orthorhombic V₃W₃Mo₂ (space group Immm, #71); r²SCAN; formation energy: -0.10 eV per atom
C26H24MnN6O2S2 (space group P-1); r2SCAN+rVV10; elastic constant (C45): 2.6 GPa; elastic constant (C46): 2.1 GPa; elastic constant (C56): 3.8 GPa
monoclinic BaPd₃Sb₂ (space group C2/m, #12); r²SCAN; permittivity at 633 nm (ε1): -1.6; permittivity at 633 nm (ε2): 9.0
Re4Ge7 (space group P-4c2); r²SCAN; energy above hull: 70 meV/atom; cohesive energy: 5.14 eV/atom; density: 12.42 g/cm³; formation energy with spin-orbit coupling: 0.109 eV/atom